Calculated properties

* Nb2CN (Pmmm): WC near-Fermi-level density of states (DOS, window half-width ≈ 0.4 eV) 0.424 states/eV per atom
* lithium magnesium cadmium oxide (LiMg2Cd3O8) (R3m): PBEsol near-Fermi-level density of states (DOS, window half-width ≈ 0.4 eV) 0.819 states/eV per atom
* W2VCrN4 (Pmm2): PW91 near-Fermi-level density of states (DOS, window half-width ≈ 0.4 eV) 0.551 states/eV per atom
* quadruple perovskite CaMn3V4O12: LDA near-Fermi-level density of states (DOS, window half-width ≈ 0.4 eV) 0.556 states/eV per atom, spin polarization near EF 29.71 %, maximum local spin moment 3.637 μ_B
* AlB5P6 (Amm2): PBE near-Fermi-level density of states (DOS, window half-width ≈ 0.4 eV) 0.062 states/eV per atom
* cobalt bismuth sulfide (Co3Bi2S2) (C2/m): PBE near-Fermi-level density of states (DOS, window half-width ≈ 0.4 eV) 0.686 states/eV per atom, spin polarization near EF -12.58 %, maximum local spin moment 0.463 μ_B
* tantalum niobium oxide (TaNb3O8) (Cmmm), uniaxial strain ∥ [001]: +0.5%: PBE near-Fermi-level density of states (DOS, window half-width ≈ 0.4 eV) 0.466 states/eV per atom
* Ba3ZrTi2Se9 (P4mm): r²SCAN near-Fermi-level density of states (DOS, window half-width ≈ 0.4 eV) 0.185 states/eV per atom
* Ta2WMo3C6 (Cm), +3% uniaxial strain along [001]: PBE near-Fermi-level density of states (DOS, window half-width ≈ 0.4 eV) 0.460 states/eV per atom, strain energy per atom 9.403 meV/atom, applied uniaxial stress (σ > 0 for tension) 9.585 GPa
* tantalum vanadium nitride (TaVN2) (P-6): PBE (remark: doubtful) near-Fermi-level density of states (DOS, window half-width ≈ 0.4 eV) 0.255 states/eV per atom
* Li-Cd compound Li2Cd5 (P4/mbm), fixed Li2Sn5 cell: r²SCAN (remark: doubtful) near-Fermi-level density of states (DOS, window half-width ≈ 0.4 eV) 0.334 states/eV per atom
* LiVS2 (lithium vanadium disulfide) (C2/m): MS2 near-Fermi-level density of states (DOS, window half-width ≈ 0.4 eV) 0.378 states/eV per atom, maximum local spin moment 1.617 μ_B
* VMoSSeTe2 (P3m1): PBE+D3(BJ) near-Fermi-level density of states (DOS, window half-width ≈ 0.4 eV) 0.346 states/eV per atom, spin polarization near EF -23.49 %, maximum local spin moment 0.698 μ_B
* magnesium zinc oxide (MgZn4O8) (F-43m): LDA (remark: doubtful) near-Fermi-level density of states (DOS, window half-width ≈ 0.4 eV) 1.217 states/eV per atom
* zirconium aluminum antimonide (Zr10Al3Sb3) (P-62m): LAK near-Fermi-level density of states (DOS, window half-width ≈ 0.4 eV) 0.535 states/eV per atom
* Nb2Mo2Se5Te3 (Pm): LDA near-Fermi-level density of states (DOS, window half-width ≈ 0.4 eV) 0.413 states/eV per atom